compound; space group; functional; calculated Eg [eV]
CuAu-ordered Ga0.5Al0.5As; P-4m2, No. 115; HSE; 1.9
Zr2Pd3Cu; P4mm, No. 99; r²SCAN; 0.0
CrI2Cl; C2/m, No. 12; HSE; 1.8
Pb15TiO17; Pmm2, No. 25; HSE; 2.2
GeSi7O16; Immm; HSE; 6.7
LaThCo4; Pmmm, No. 47; r²SCAN; 0.0
YRuO4; Pc, No. 7; r²SCAN; 0.9
Ti8C5; R-3m, No. 166; r²SCAN; 0.0
Li2AgF4; P2_1/c, No. 14; r²SCAN; 1.2
ZnTiN2; I-42d; HSE; 2.7
Ir5ZnGa4; P4/mmm, No. 123; r²SCAN; 0.0
ScAl(BO3)2; R-3, No. 148; DD-RSH-CAM; 8.7